crystal, space group, case, method, remark, result
Fe2Co, P-3m1, -, PET-OMat-S (machine-learned potential), -, average volume per atom 11 Å^3/atom
SrPdSn₃, #107, -, GGA-PBEsol, -, ρph(300 K) in the ab plane 19.67 micro-ohm cm; phonon resistivity ρph parallel to c at room temperature 31.67 micro-ohm cm; electron-phonon coupling constant λ 0.403; electron mean free path at room temperature 8.974 nm
MgPt₂Ga, #123, -, N12-SX, -, calculated energy gap 0.0 eV
AuAg3, I4/mmm, -1% biaxial strain in the (001) plane, MACE-MPA-0 (machine-learned potential), -, lowest q = 0 optical phonon frequency ν_opt (minus sign if imaginary) 82.27 1/cm
Heusler LuCu₂In, #225, -, r2SCAN+SOC, -, ΔHf -0.4 eV/atom
Y₂SnSe₄, #12, -, r²SCAN, -, average volume per atom 30 Å^3/atom
Ga₂AlAs₃, #156, -, GGA-PBEsol, doubtful: two programs disagree under PBEsol, lattice thermal conductivity parallel to c (300 K) 26.74 W m⁻¹ K⁻¹
ordered InAl₀.₅Ga₀.₅BSb₃, #1, -, r²SCAN, -, ΔHf 0.1 eV/atom